single Ru adatom on the Cu(100) surface alloy with 25 at.% Ta in the outermost layer; PBEsol (remark: the same calculation in r2SCAN+rVV10 missed its lab check on metal adatoms; the adatom is metastable, as it's lower once it enters or rearranges the surface; the adatom is partly embedded, or the surface buckles under it; the added element's arrangement is assumed); adatom adsorption energy, E_ads = E(slab+atom) − E(slab) − E(atom): -7.437 eV